Formula & System & Functional & Remark & Migration barrier of the Ru vacancy (along [2-1-10]) [eV] & Migration barrier of the Ru vacancy (along [01-10]) [eV] & Migration barrier of the Ru self-interstitial (along [2-1-10]) [eV] & Migration barrier of the Ru self-interstitial (along [01-10]) [eV] \\
\hline
Ru self-diffusion along the coincidence interface of Ru(0001) with N-terminated TiN(111) & surface cell ratio 16:13, misorientation 13.9°, ε1 = 0.3% and ε2 = 0.3% in TiN & r²SCAN & this method missed its lab check; an idealized interface & 2.14 & 2.14 & 1.47 & 1.47 \\